Compound  Symmetry  Functional  Remark  Result
Ba2CaRuO6  I4/m  DFT (PBEsol)  not the ground state  cell volume per atom 14 Å^3/atom
ordered Tl2S0.5Se0.5  C2/m  r2SCAN+rVV10  -  minimum first-shell coordination distance d_min of S 2.909 angstrom; first-shell S bond distance (max.) 2.944 angstrom
CsFeF6  R-3  MS1  -  net magnetization 0.4 μB per atom
Ba2TiSnO6  P4/mmm  hybrid DFT (HSE06)  -  CBM effective mass 0.38 m_0